Computed values

DFT (r2SCAN) gives an In atom (bonded to 5 O; to 6 O without the defect; 3.39 Å from the defect) at an O vacancy (charge +2; the missing O was bonded to 1 Ga and 2 Zn; nearest metals Zn at 2.1 Å, Zn at 3.1 Å, Zn at 3.3 Å, Zn at 3.4 Å and In at 3.4 Å) in low-density non-crystalline InGaZnO4 (mass density 5.24 g/cm³) (remark: not checked against measurements; a learned potential made the glass; includes a lasting rearrangement of the glass; without the cell's charged background, about 0.2 eV higher per unit of positive charge; with the core hole its sign may differ) an initial-state contribution to the In 1s binding energy shift from the average over In atoms in the defect-free film of 0.81 eV and an In 1s BE shift (initial state only, same atom, defective minus pristine) of 0.30 eV.
rev-vdW-DF2 gives an ordered monolayer of the phosphonic acid C11H25O3P (R-PO(OH)2 → RPO3H* + ½ H2, R = undecyl) on bare Co(0001) substrate (3.17 molecules per nm², 1 per cell) (remark: this kind of calculation missed its lab check) a monolayer height, measured from the uncoated surface's highest atom to the molecules' highest atom with H omitted of 11.3 Å.
r2SCAN+rVV10 with PBEsol's Born charges and ε∞ gives rutile-phase TiO2 containing 2 Ta in place of Ti and 2 N in place of O per 8 formula units (lowest arrangement found, stress-free, space group P1, the ideal rutile cell's axes a ≤ b, single domain at 0 K and fixed strain) (remark: this method missed its lab check; the cell is polar, so this may be a frozen ferroelectric's response; undoped rutile TiO2 comes out much too soft) a lowest principal value of the static dielectric constant κ of 117, a second-largest eigenvalue of the total (electronic + ionic) dielectric tensor of 147 and a largest eigenvalue of the static dielectric tensor of 181.
r2SCAN+rVV10 predicts that the reaction Hf(NMe2)4 → C8H23HfN4* + H* (by C-H scission; Hf(NMe2)4 = tetrakis(dimethylamido)hafnium) at a full inhibitor layer of ethanol (bound by EtOH → C2H5O* + ½ H2; 5.7 per nm²) on bare Ru(0001) (1.57 nm² cell) (remark: the inhibitors move aside, over an unknown barrier) has a partial charge of the reacting Ru atom at the transition state from Bader analysis of 0.09 e, a partial charge of the reacting C atom at the transition state from Bader analysis of 0.24 e and a partial charge of the reacting H atom at the transition state from Bader analysis of -0.12 e.
scalar-relativistic MP2 predicts that a two-atom system of uncharged Fe and Ni in free space (lowest electronic state found, classical scattering by the repulsive part of the potential, by centre-of-mass energy) (remark: not checked against measurements; less sure, as one determinant describes the pair poorly; far from CCSD(T), as second order isn't enough) has a momentum-transfer cross section at 100 eV of 3.02 Å², a momentum-transfer cross section at 300 eV of 1.92 Å², a momentum-transfer cross section at 1000 eV of 1.05 Å² and a momentum-transfer cross section at 3000 eV of 0.559 Å².
PBE0-D3(BJ)//ωB97X-D3(BJ) predicts that the gas-phase DI channel e⁻ + WO2Br2 → 2e⁻ + WO2Br⁺ + Br (remark: not checked against measurements) has a thermochemical threshold at 0 K of 13.32 eV.
DFT (r2SCAN) gives interstitial W in wurtzite GaN (P63mc) (net spin 1 μB at charge +3 and 2 μB at charge +2, in a metastable form at charge +3) (remark: such values missed their lab check) a lattice relaxation energy in charge state +3, starting from the relaxed structure of charge state +2 of 0.56 eV, a Huang–Rhys factor for lattice relaxation after the charge-state change +2 → +3, evaluated in charge state +3 of 16, an effective phonon frequency ħΩ for charge state +3 in the +3/+2 configuration coordinate diagram of 30 meV, a lattice relaxation energy in charge state +2, starting from the relaxed structure of charge state +3 of 0.65 eV, a Huang–Rhys factor for lattice relaxation after the charge-state change +3 → +2, evaluated in charge state +2 of 18 and an effective phonon frequency ħΩ for charge state +2 in the +3/+2 configuration coordinate diagram of 31 meV.
scalar-relativistic CCSD(T) predicts that a two-atom system of uncharged O and Pt in free space (lowest electronic state found, relative to the separate atoms) (remark: not checked against measurements; lacks spin-orbit coupling, which matters here) has an interatomic potential at 1.4 Å of 0.298 eV and an interatomic potential at 1.5 Å of -2.405 eV.
scalar-relativistic Hartree-Fock gives an isolated pair of neutral Mn and Fe atoms (lowest electronic state found, relative to the separate atoms) (remark: not checked against measurements) an interatomic potential at 0.2 Å of 11824.2 eV, an interatomic potential at 0.25 Å of 7161.2 eV, an interatomic potential at 0.3 Å of 4592.4 eV, an interatomic potential at 0.35 Å of 3112.8 eV, an interatomic potential at 0.4 Å of 2206.8 eV and an interatomic potential at 0.45 Å of 1574.8 eV.
HSE06 on r2SCAN+rVV10 geometries predicts that zb-GaN:Mg,Si with Mg on 25% and Si on 25% of cation sites (stress-free, one quasi-random Ga24Mg12Si12N48 cell) (remark: not checked against measurements) has a ΔE relative to wurtzite of 31.4 meV per formula unit.
ωB97X-D3(BJ) predicts that gaseous Hf(OiPr)4⁺ (doublet, cation of: tetraisopropoxohafnium) has a zero point energy (ZPE) of 10.690 eV.
B2GP-PLYP-D3(BJ)//ωB97X-D3(BJ) gives gaseous Ga(NEt2) (name: (diethylamido)gallium) an IP_vert of 7.79 eV.
ωB97M-V/SMD//B3LYP-D4 with 12 explicit outer waters plus a DLPNO-CCSD(T) correction found without them predicts that C2H2O4 binding to [TiO(H2O)5]²⁺ in water (giving [TiO(C2H2O4)(H2O)4]²⁺ + H2O) (ligand, in any protonation state: oxalate) (remark: not checked against measurements, and ωB97M-V/SMD's mean absolute error on binding constants is 1.8 log units; a structure keeps a stray imaginary mode) has a log K at 25 °C of 0.8.
B3LYP-D4/C-PCM with no outer waters gives the aqueous [Ru(NH3)6]²⁺ ion (octahedral, singlet) a shortest bond length from Ru to ammonia of 2.149 Å and a longest bond length from Ru to ammonia of 2.155 Å.
detailed balance with unit sticking on rev-vdW-DF2 predicts that ScI3 on the Sc/Si-terminated ScSi(010) surface (c < a < b setting) (remark: this method missed its lab check on binding energies) has a common logarithm of the desorption rate coefficient k_des in s⁻¹ at 200 °C of -26.2, a common logarithm of the desorption rate coefficient k_des in s⁻¹ at 300 °C of -18.6 and a common logarithm of the desorption rate coefficient k_des in s⁻¹ at 400 °C of -13.3.
optB86b-vdW on r2SCAN geometries predicts that vacancy-assisted zirconium migration in TiAl3 (I4/mmm, #139) (on Al's site, paired with a vacancy of Al) (remark: not checked against measurements; an upper bound; activation energies built on it missed their lab check) has a migration barrier within the (001) plane of 1.68 eV, an upper-bound activation energy for migration in three dimensions of 2.31 eV and a highest transition-state energy among the impurity hops, referenced to the ground-state impurity–vacancy complex of 1.19 eV.
optB88-vdW//rev-vdW-DF2 predicts that the reaction HMe-amd* → Me-amd* + H* on Si-terminated MnP-type RhSi(011) (axes b < a < c) (HMe-amd: N,N'-dimethylacetamidine, Me-amd: N,N'-dimethylacetamidinate) (remark: not checked against measurements) has a reaction energy for separately adsorbed reactants and products of -0.22 eV.
one-shot HSE06 on r2SCAN+rVV10 orbitals and geometries predicts that an isolated slab of 4 cation layers cleaved from bulk Fm-3m fluorite CeO2 parallel to (111) (bare) (remark: not checked against measurements; one-shot gaps come out too wide in this compound; the k-mesh can miss a band edge) has an electron affinity averaged over both surfaces of 2.73 eV and a theoretical energy gap (counting any surface states) of 4.42 eV.
HSE06 + Boltzmann transport with a constant relaxation time predicts that LaAuSn (P63mc) (r2SCAN structure) (remark: the same calculation in r2SCAN missed its lab check on Hall coefficients for a constant mean free path; its Fermi surface is small, so slight doping could change this greatly) has an ordinary Hall coefficient for B ∥ a and ω_cτ ≪ 1 at 295 K (R_H < 0 for electrons) of 408 ×10⁻¹⁰ m³/C, a normal Hall coefficient at 295 K in a weak magnetic field parallel to c (negative for n-type conduction) of 546 ×10⁻¹⁰ m³/C and a direction-averaged ordinary low-field Hall coefficient R_H at 295 K (negative for electrons) of 454 ×10⁻¹⁰ m³/C.
r2SCAN+rVV10 gives the reaction N-H* + WCl5 → N-WCl4* + HCl at a full inhibitor layer of acetic acid (bound by AcOH + NH2* → C2H3O2* + NH3; 4.3 per nm²), less one molecule per cell, on amorphous Si3N4, surface groups: 4.3 NH2/nm² + 4.3 NH/nm² (1.16 nm² cell) (remark: not checked against measurements; its edge-sharing tetrahedra may be unusually reactive; one patch of a glass that a learned potential made; the slab has a lower form) a reaction energy from the separated reactants to the separated products of -0.55 eV.
ωB97X-D3(BJ) gives gaseous Hf(iPr)(OMe)3 (name: isopropyltrimethoxohafnium) a zero point energy (ZPE) of 5.900 eV.
one-shot HSE06 on r2SCAN+rVV10 orbitals and geometries gives an unsupported (111) nanosheet of 5 cation layers taken from the cubic P-43m polymorph of HfO2 (with 1 HF taken up on each face per 44 Å² cell) (remark: not checked against measurements; the film left that phase as it relaxed, and what it became depends on the search; sensitive to the arrangement of H; the k-mesh can miss a band edge) an E_vac − E_VBM averaged over both surfaces of 8.41 eV, an electron affinity averaged over both surfaces of 2.16 eV and a theoretical energy gap (counting any surface states) of 6.25 eV.
HSE06 ΔSCF on r2SCAN+rVV10 geometries predicts that a C atom (in C4H11NSi; bonded to 3 H and C; one of 2 alike) of the adsorbed product of the step O-SiH2(NEt2)* + H → O-SiH(NEt2)* + H2 (earlier: SiH2(NEt2)2 binds at O-H and loses NEt2 as HNEt2) on α-cristobalite SiO2(101) with 4.9 single silanols per nm² (coverage 0.61 per nm²) (remark: not checked against measurements; the product may have lower forms) has a core-level C 1s binding-energy shift (relative to C bonded to 3 H and C in gaseous SiH2(NEt2)2) of 0.13 eV.
HSE06 on r2SCAN geometries gives an O atom (neighbours Ga at 1.80 Å (which has 4 O), Zn at 1.86 Å (3 O), Zn at 1.91 Å (4 O); 2.9 Å from the defect) at interstitial H (charge 0; as H on metal; nearest metals Zn at 1.7 Å, Zn at 2.8 Å, Ga at 3.2 Å, Ga at 3.3 Å and Ga at 3.4 Å) in a-GaZnO (Ga:Zn = 2:1) (remark: a learned potential made the glass; this form is never the stable one in HSE06) a local s spin magnetization inside the PAW sphere of 0.001 electrons and an on-site p spin magnetisation within the PAW radius of 0.038 electrons.
DFT (r2SCAN) predicts that the S_Si substitutional defect at the (101) twin boundary in C54-type TiSi2 (most stable site, one solute atom per 0.80 nm², with a the shortest axis and c the longest) has a r_min(S–Ti) measured from the solute of 2.44 Å, a r_min(S–Si) measured from the solute of 2.67 Å, a Bader charge on the S solute atom of -1.17 e and a Voronoi polyhedral volume of the S solute atom of 14.1 Å3.
DFT (r2SCAN) predicts that an In atom (bonded to 6 O; 3.86 Å from the defect) at interstitial H (charge +1; as a hydroxyl; nearest metals Zn at 2.2 Å, Ga at 2.5 Å, In at 2.6 Å, In at 2.9 Å and In at 2.9 Å) in non-crystalline In–Ga–Zn oxide with [In]:[Ga]:[Zn] = 3:1:2 (remark: such values missed their lab check, which had only other elements; a learned potential made the glass) has a QCC C_Q for In-115 of -182 MHz and a η (EFG) of 0.80.
RPBE on rescaled rev-vdW-DF2 geometries gives inward diffusion of H at the Al-terminated RuAl(100) surface (the most weakly bound atom of an adsorbed layer of 9.8 H atoms/nm² (7 per cell), with the others left on the surface, from its most stable site on the surface to that up to 2.15 Å deep) (remark: not checked against measurements) an energy barrier for the entire pathway, neglecting zero-point vibrational energy of 1.00 eV.
hybrid DFT (HSE06) gives an interstitial chlorine atom in diamond cubic Si (in its lowest form at each charge) (remark: a charge isn't stable at this strain) a defect level (+1/0) above E_v with +2% biaxial strain in the (001) plane, in the energetically preferred orientation of 0.871 eV.
hybrid DFT (HSE06) gives O interstitial close to the Si(001)/HfO2 interface (3.5 Å into the Si from interface 1, the upper (001) face of Si against HfO2, bonded to 2 Si at charge 0, Fermi level at the VBM of Si, against O2 molecules) (remark: one site in one model; not converged with the cell's size; not checked against measurements) a defect formation energy in charge state 0 of -3.02 eV.
ωB97M-V//ωB97X-D3(BJ) predicts that the gas-phase dissociation GaMe2(hfac)⁺ → GaMe2 + hfac⁺ (rearranged) (hfac: hexafluoroacetylacetonato) (remark: not checked against measurements) has an energy of dissociation at 0 K of 5.83 eV.
DD-PBE0 predicts that interstitial O in amorphous In-Ga-Zn-O with an In:Ga:Zn atomic ratio of 4:1:1 (at a site where it rests at charge 0 as a peroxide ion, with O bonded to Zn at 2.01 Å, In at 2.21 Å, In at 2.65 Å, and O bonded to In at 2.20 Å, In at 2.26 Å, Fermi level at the conduction band minimum, against ½O2) (remark: a learned potential made the glass; not checked against measurements, and a related check on crystals missed; one site in one model) has a formation energy in charge state -2 of -1.04 eV.
r2SCAN+rVV10 gives pseudomorphic Cu on bare cubic TaN(100) (2 monolayers) (remark: includes a change of the substrate itself; a form with a torn or sheared substrate is lower; a soft, vacancy-free slab, unlike the real crystal; the slab's layers can slide, which moves energies by 0.2 eV) an E_vac − E_F of 4.19 eV, a shortest bond from the contact layer to a substrate N atom of 2.11 Å, a q_Bader per atom (first layer) of -0.10 e, a magnitude of the Hirshfeld spin moment per top-layer atom of 0.00 μ_B and a first moment of the top layer's d-projected DOS relative to E_F of -2.54 eV.